compound & space group & theory & lowest zone-centre optic mode frequency (negative when imaginary) [1/cm] & basal-plane ρe-ph at 300 K [μΩ-cm] & phonon-limited electrical resistivity ρc at 300 K [μΩ-cm] & electron-phonon mass enhancement parameter λ & electron mean free path at 300 K [nm] \\
\hline
MgZrAg & P4/nmm & DFT (PBEsol) & 79.75 & 9.956 & 13.91 & 0.222 & 16.12 \\